DFT results

At the r²SCAN level, Se on the P site (SeP) in chalcopyrite CdGeP2 (I-42d, tetragonal) (1/16 substitution) shows a lattice parameter a of 5.772 angstrom, a c of 10.95 angstrom, an average of the 4 shortest interatomic distances from the doping site of 2.623 angstrom and a ΔV_atom/V_atom of 1.545 %.
According to r²SCAN+D3(BJ), Ti2SiAsTe2 (P-4m2, tetragonal) has a heat of formation of -0.73 eV atom⁻¹.
According to r²SCAN, BiTeS(010) surface (C2/m, monoclinic) (4.3 Å thick layer) has an EA of 4.10 eV.
According to PET-OMat-S (machine-learned potential), Cd on the Ga site (CdGa) (site 2 of 2) in InGa4Te7 (Pmn21, orthorhombic) (1/8 substitution) has an energy of substitution of 0.16 eV.
According to HSE12, a film with its surfaces parallel to the (001) planes of CsLiPbSe2 (about 10 Å thick, orientation given in the ordered crystal's axes, with thallium in place of the outermost cesium) has a VBM depth below vacuum of 5.12 eV.
According to r²SCAN, TiPdIn(10-10) surface (P63/mmc, hexagonal) (8.0 Å thick layer) has a calculated electronic band gap of 0.00 eV.
According to r²SCAN+D3(BJ)-ATM+SOC, Cl on the Se site (ClSe) (site 4 of 4) in TaW3S4Se4 (Cm, monoclinic) (1/8 substitution) has a density of states within about 0.4 eV of the Fermi energy of 0.172 states/eV per atom.
At the LDA level, ordered Mg0.5Zn0.5Se(100) surface (Pmn21, orthorhombic) (10.2 Å thick layer) shows a calculated electronic band gap of 2.08 eV.
According to TASK, neutral interstitial Ga (Ga_i) in GaAl2P2Sb (Cm, monoclinic) (54 atoms/cell) has a calculated largest spacing between adjacent energy levels near the Fermi level of 1.275 eV and a calculated gap between the highest occupied and lowest unoccupied levels of 0.000 eV.
According to r²SCAN+D3(BJ), Re2SSe3 (P-1) has a directionally averaged hole effective mass (harmonic mean) of 1.102 m0.
According to r²SCAN+rVV10, a neutral missing Mo atom (Va_Mo) (site 2 of 2) in Mo2VSe6 (Cm, monoclinic) (27-atom host supercell, chemical potentials taken from the elemental phases) has a defect formation energy of 4.86 eV.
At the revTPSS level, Hg2Ge2PAs3 (C2, monoclinic) (remark: doubtful: it includes the strain energy of another functional's geometry) shows a heat of formation of 0.07 eV atom⁻¹.